First-principles data

## As_Ga in the vicinity of the Al₂O₃/In₀.₅Ga₀.₅As(001) (As-terminated) interface, 2.3 Å deep in In₀.₅Ga₀.₅As, interface 1, top As-terminated In₀.₅Ga₀.₅As(001)/Al₂O₃ interface
HSE06 results
remark: one site in one model; shallow levels aren't counted
equilibrium trap charge state with the Fermi level at Ev of In₀.₅Ga₀.₅As: 2 e
equilibrium charge state with EF at the conduction band edge of In₀.₅Ga₀.₅As: 0.00 e